DFT results

| crystal | symmetry | case | functional | four phonon percent of heat carrying phonons scattering | tunnelling percent of conductivity |
|---|---|---|---|---|---|
| Ba2(CO3)F2 | Pbcn | at 300 K | r2SCAN | 8 | 20 |
| KZn(CO3)F | P-6c2 | at 300 K | r2SCAN | 20 | 24 |
| RbMo(SO4)2 | P-3 | at 300 K | r2SCAN+U | 19 | 14 |
| Ba2Sc2(B2O5)(BO3)2 | C2/c | at 300 K | r2SCAN | 12 | 30 |
| SrTc2O8 | R-3 | at 300 K | r2SCAN | 14 | 15 |
| filled skutterudite ThFe4P12 | - | at 600 K | r2SCAN | 8 | 4 |
| NASICON-type SrZr4(PO4)6 | - | at 300 K | r2SCAN | 15 | 41 |
| Mg4P6ON12 | I-43m | at 300 K | r2SCAN | 2 | 1 |